Computed values

Q: What does DFT-r2SCAN give for orthorhombic BaY2NiO5 (space group Immm)?
A: The density is 6.15 g/cm³, the energy above competing phases is 12 meV/atom and the cohesive energy is 6.29 eV/atom.

Task: estimate the DFT-HSE06 result for orthorhombic CsAlH2 (space group Cmcm).
Answer: calculated band gap 1.4 eV

Q: What does DFT-PBEsol give for CO2 (space group Pa-3)?
A: The energy of formation is -1.3 eV/atom.

Q: What does HSEsol give for InOCl (space group P213)?
A: The net moment is 0.0 μB/atom.

Q: What does DFT-r2SCAN give for hexagonal Ce2U4Co9B4 (space group P6/mmm)?
A: The volume is 13 Å³/atom.

Task: estimate the DFT-r2SCAN result for Ca2MnO4 (space group Cmce).
Answer: largest atomic moment 2.38 μB, magnetisation 0.00 T and lead of parallel spins over the best other order -48 meV per magnetic atom
In experiments on Ca2MnO4 (K2NiF4 type), the ordered moment is 2 μB (for Mn, neutron diffraction).

Task: estimate the r²SCAN+rVV10 result for TiF3 (space group P63/mcm).
Answer: density 3.37 g/cm³, energy above competing phases 237 meV/atom and cohesive energy 5.33 eV/atom
In the lab, TiF3 (R-3c) shows a cohesive energy of 5.36 eV per atom (heats of formation). In the lab, TiF3 (hexagonal, R-3c) shows a density of 2.98 g/cm³ (298 K).

Q: What does DFT-r2SCAN give for KRh5ZnP2 (space group P4/mmm)?
A: The volume is 17 Å³/atom.